DFT results

AlGa₃B₄N₄P₄ [P6̄m2, hexagonal], +3% biaxial strain parallel to (0001), zero out-of-plane strain | HSE06@PBE (remark: doubtful: the k-points may have missed a band edge, or a crossing of bands) | calculated Eg (direct) 0.915 eV
cubic PbTiO3 [Pm-3m] | GW (G₀W₀@LDA) | calculated Eg (direct) 2.815 eV
wurtzite MgS | DFT-HSE06 | calculated Eg (direct) 4.555 eV
SrZrO₃ [Pm3̄m, cubic], constrained to the SrRuO₃ lattice | DFT-r2SCAN | calculated Eg (direct) 4.218 eV